DFT results

* Y₂In₃ in Fdd2, Ga_In defect (11-fold site), site fraction 1/18: GGA-PBEsol average DOS within approximately ±0.4 eV of the Fermi level 0.710 states/eV per atom
* Ba3YFe2O9 in P-3m1: r²SCAN (remark: doubtful) spin polarization near the Fermi level 79.05 %